Calculated properties

| compound | symmetry | system | theory | remark | interaction energy of the pair (negative for attraction) [eV] |
|---|---|---|---|---|---|
| HfNb<sub>5</sub>Mn<sub>4</sub>Ru<sub>2</sub> | Imm2, no. 44 | middle pair | BEEF-vdW | doubtful: it includes the strain energy of another functional's geometry | -0.237 |
| In6ReSe7 | R3 | close pair | r2SCAN | doubtful: it includes the strain energy of another functional's geometry | -2.209 |
| Sr<sub>5</sub>LuO<sub>12</sub> | Pm, no. 6 | far pair | PBEsol | doubtful: the cells may differ in a second way, such as a distortion that only some of them made, so their differences needn't come from the stated change | -1.061 |
| La<sub>6</sub>Au<sub>3</sub>Cd<sub>2</sub>Cu<sub>10</sub>Sn<sub>9</sub> | P2, no. 3 | far pair | PET-OMAD-S (machine-learned potential) | - | 0.134 |